{"formula": "Li2Ga2SeTe3", "sg": "C2", "xc": "PBEsol", "mean distance from the Li site to its 4 nearest neighbours [Å]": 2.681}
{"formula": "Li2CdSnSeSTe2", "sg": "Cm", "xc": "r2SCAN", "mean distance from the Li site to its 4 nearest neighbours [Å]": 2.623}
{"formula": "Li3AgBr3I", "sg": "Cm", "xc": "r2SCAN", "mean distance from the Li site to its 4 nearest neighbours [Å]": 2.596}
{"formula": "Li2TeS3", "sg": "Cc", "xc": "PBEsol", "mean distance from the Li site to its 4 nearest neighbours [Å]": 2.598}
{"formula": "LiGaSSe", "sg": "Cm", "xc": "rVV10", "mean distance from the Li site to its 4 nearest neighbours [Å]": 2.531}
{"formula": "BaLi₂SiTe₃Se", "sg": "Cm", "xc": "PBEsol", "mean distance from the Li site to its 4 nearest neighbours [Å]": 2.769}
{"formula": "Sr₂ThLi₂S₅", "sg": "C2/m", "xc": "HSE06", "mean distance from the Li site to its 4 nearest neighbours [Å]": 2.503}
{"formula": "Li₂Al₂SSe₃", "sg": "C2", "xc": "HSE06", "mean distance from the Li site to its 4 nearest neighbours [Å]": 2.529}
{"formula": "Li₂ZnSiS₂Te₂", "sg": "C2", "xc": "HSE06", "mean distance from the Li site to its 4 nearest neighbours [Å]": 2.573}
{"formula": "LiCdGaTe3", "sg": "Cm", "xc": "PBEsol", "mean distance from the Li site to its 4 nearest neighbours [Å]": 2.699}
{"formula": "Li₂CdGeS₃Se", "sg": "Cm", "xc": "HSE06", "mean distance from the Li site to its 4 nearest neighbours [Å]": 2.443}